formula & symmetry & theory & result & experimental value \\
\hline
K$_{16}$Na$_{16}$GeO$_{48}$Te$_{15}$ & P3, trigonal & r²SCAN & volumetric mass density 3.59 g cm⁻³; decomposition energy ΔE$_d$ (compound minus competing phases) 56 meV per atom; cohesive energy 3.73 eV/atom & - \\
Al$_3$Ti$_4$Zr$_6$Sb$_3$ & P$\bar{6}$2m, hexagonal & r²SCAN & volumetric mass density 6.19 g cm⁻³; decomposition energy ΔE$_d$ (compound minus competing phases) -5 meV per atom; cohesive energy 5.09 eV/atom; DOS at E$_F$ 0.52 per eV per atom & - \\
SnCs$_2$Te$_5$ & I4/mcm, tetragonal & r²SCAN & volumetric mass density 5.12 g cm⁻³; decomposition energy ΔE$_d$ (compound minus competing phases) 1 meV per atom; cohesive energy 2.68 eV/atom & - \\
SnMg$_2$GeP$_4$ & I$\bar{4}$, tetragonal & r²SCAN & volumetric mass density 3.22 g cm⁻³; decomposition energy ΔE$_d$ (compound minus competing phases) 7 meV per atom; cohesive energy 3.42 eV/atom & - \\
hexagonal Gd$_2$O$_2$S & - & r²SCAN & volumetric mass density 7.33 g cm⁻³; decomposition energy ΔE$_d$ (compound minus competing phases) -119 meV per atom; cohesive energy 6.76 eV/atom & density = 7.34 g/cm³ \\
SrCa$_3$V$_4$P$_8$O$_{32}$ & C2/m, monoclinic & r²SCAN+U & volumetric mass density 3.34 g cm⁻³; decomposition energy ΔE$_d$ (compound minus competing phases) 2 meV per atom & - \\
orthorhombic InAgS$_2$ & - & r²SCAN & volumetric mass density 4.83 g cm⁻³; decomposition energy ΔE$_d$ (compound minus competing phases) -31 meV per atom; cohesive energy 3.37 eV/atom & InAgS2 (laforetite, I-42d): density = 4.92 g/cm³ \\
LuYO$_4$ & Cm, monoclinic & r²SCAN & volumetric mass density 7.26 g cm⁻³; decomposition energy ΔE$_d$ (compound minus competing phases) 17 meV per atom; cohesive energy 6.51 eV/atom & - \\
AgTbBaS$_3$ & C2/m, monoclinic & r²SCAN+rVV10 & volumetric mass density 5.65 g cm⁻³; decomposition energy ΔE$_d$ (compound minus competing phases) 19 meV per atom & - \\
CaMo2O4 & I-4m2 & r²SCAN & volumetric mass density 6.02 g cm⁻³; decomposition energy ΔE$_d$ (compound minus competing phases) 172 meV per atom; cohesive energy 5.73 eV/atom & - \\
hcp Cd & P6$_3$/mmc, hexagonal & r²SCAN & volumetric mass density 8.44 g cm⁻³; decomposition energy ΔE$_d$ (compound minus competing phases) 0 meV per atom; cohesive energy 1.07 eV/atom; DOS at E$_F$ 0.23 per eV per atom & density = 8.65 g/cm³ (hexagonal, 298 K), cohesive energy = 1.16 eV per atom (hcp, 0 K) \\
Ti$_2$Se & Pnnm, orthorhombic & r²SCAN+rVV10 & volumetric mass density 6.01 g cm⁻³; decomposition energy ΔE$_d$ (compound minus competing phases) -26 meV per atom; cohesive energy 5.14 eV/atom; DOS at E$_F$ 0.64 per eV per atom & - \\